compound  space group  theory  remark  mixing enthalpy with respect to I4mm BaHN and I4mm CaHN [meV per atom]
BaCaH2N2  I41md  RPA@r2SCAN  doubtful: the cell and its end members may not have kept one structure  67.89
Ba₃CaH₄N₄  I4mm  r²SCAN  doubtful: the cell and its end members may not have kept one structure  44.40